Simulation summary

At the optB88-vdW//rev-vdW-DF2 level, Ni(CH2CHCH2)Cp adsorbed on Ni/Si-terminated NiSi(111) precovered with 13.0 Si per nm² (cell cross-section 1.16 nm^2) (remark: the same calculation in rev-vdW-DF2 missed its lab check on clean surfaces; it binds differently on the clean surface) shows a ΔΔE_ads vs. clean surface (positive = weaker binding) of 1.28 eV.

At the r2SCAN level, a Si dangling bond (backed by three O) near the interface of SiO2 on Si0.5Ge0.5(001) strained to Si (3.2 Å into the amorphous SiO2 from interface 2) (remark: one site in one model; the same calculation in HSE06 missed its lab check) shows a U_eff = E(q+1) + E(q−1) − 2E(q) at q = 0 of 1.51 eV.

At the r2SCAN + Landauer transport level, Mg solute at the Σ5 (310)[001] STGB in bcc Mo (taking the place of molybdenum atoms, 1.27 solute atoms per square nanometre) (remark: this method missed its lab check on pure metals' clean boundaries; may not be converged) shows a solute contribution to the specific grain boundary resistance of 0.187 fΩ m², an areal resistance of 0.855 fΩ m², a mean reflection coefficient for electrons of 51.2 % and a Landauer conductance per unit cross-sectional area of 0.5986 ×10¹⁵ S/m².

According to r2SCAN with HSE06 band edges, the point defect Pb(Y) in cubic yttrium(III) oxide (Wyckoff 8a site, 6-fold coordinated by O, mean neighbour distance 2.28 Å) (remark: such peaks were too low in GaN; this method missed its lab check on levels) has a PL band maximum ħω_max for radiative capture of a CBM electron in charge state +1 of 1.65 eV.

According to scalar-relativistic Hartree-Fock, an isolated Ti⁰–Nb⁰ atom pair (energies in the center-of-mass system, collision at zero impact parameter, lowest state found) (remark: not checked against measurements) has a minimum internuclear distance at a collision energy of 3 eV of 1.956 angstrom, a minimum internuclear distance at a collision energy of 10 eV of 1.554 angstrom, a minimum internuclear distance at a collision energy of 30 eV of 1.301 angstrom, a minimum internuclear distance at a collision energy of 100 eV of 1.033 angstrom, a minimum internuclear distance at a collision energy of 300 eV of 0.807 angstrom and a minimum internuclear distance at a collision energy of 1000 eV of 0.578 angstrom.

At the B3LYP-D4/C-PCM level, Si-Si bond scission by HF(aq) in Si(GeH3)(SiH3)(OH)-SiH3 (a molecular model of SiGe) (explicit solvation by 3 further H2O, 1 mol dm⁻³ etchant, by an associative mechanism) (remark: this method missed its lab check) shows a free-energy increase ΔG at 25 °C between the two states identified by ωB97M-V as setting the barrier of 106.5 kJ/mol.

At the LAK on r2SCAN geometries level, an In atom (neighbours O at 2.07, 2.08, 2.14, 2.15 and 2.17 Å; nearest metal Zn at 2.94 Å; 4.42 Å from the defect) at an O vacancy (charge +1; the missing O was bonded to 1 In and 3 Zn; nearest metals Zn at 1.9 Å, Zn at 2.5 Å, In at 2.5 Å, Zn at 2.7 Å and Zn at 3.0 Å) in amorphous In-Zn oxide (In:Zn = 1:2) (remark: a learned potential made the glass; this form is never the stable one in HSE06) shows an integrated s spin density within the atom's PAW sphere of -0.001 electrons, a p contribution to the atom's net spin in its projector augmented-wave (PAW) sphere of -0.001 electrons and a spin-up minus spin-down d occupation in the atom's PAW sphere of 0.001 electrons.

According to HSE06, a Si atom (bonded to 1 H at 1.58 Å, 2 Si at 2.34 to 2.39 Å and 1 Ge at 2.40 Å; bonded to the added H; 1.9 Å into the Si0.75Ge0.25 from the Si0.75Ge0.25/SiO2 interface at the channel's upper face) at interstitial H (charge +1; 0.9 Å into the Si0.75Ge0.25 from the Si0.75Ge0.25/SiO2 interface at the channel's upper face) in a stack of HfO2/SiO2 on Si0.75Ge0.25(001) strained to Si (remark: one small model of the interface; the alloy is an ordered stand-in) has a ground-state IAO charge of Si of 0.14 e.

According to HSE06, the point defect Cr(Si) in 4H-carborundum (P63mc, no. 186) (at the 2b Wyckoff position with 4 C nearest neighbours, average distance 1.89 Å) has a shortest Cr–C bond length, q = +1 of 1.89 angstrom, a magnitude of the Cr displacement from its lattice site for defect charge +1 of 0.01 angstrom, a shortest Cr–C bond length, q = 0 of 1.94 angstrom, a magnitude of the Cr displacement from its lattice site for defect charge 0 of 0.01 angstrom, a shortest Cr–C bond length, q = -1 of 1.99 angstrom and a magnitude of the Cr displacement from its lattice site for defect charge -1 of 0.02 angstrom.

According to ωB97X-D3(BJ), gaseous InH3(NCMe)⁺ (doublet, in loosely held pieces, cation of: (acetonitrile)trihydridoindium) has a Hirshfeld charge on In of 0.68 e and a Hirshfeld spin on In of 0.16.

At the PBE0-D3(BJ) level, gaseous [ZnH(NEtMe)]2 shows a Zn-H bond length (central atom to ligand) of 1.538 angstrom, a Zn-N bond length (central atom to ligand) of 2.030 angstrom, an IAO atomic charge at the Zn centre of 1.21 e, a QTAIM atomic charge q(Zn) at the central atom of 0.93 e and a M–M distance, where M is the central atom of 2.868 angstrom.

At the optB88-vdW//rev-vdW-DF2 level, SiI2OC(CH3)(CHC(CH3)(O)) adsorbed on Ru/Si-terminated CsCl-type RuSi(110) (remark: the same calculation in rev-vdW-DF2 missed its lab check) shows a formation energy relative to CH4(g), H2O(g), SiH4(g), HI(g) and H2(g) of 0.82 eV.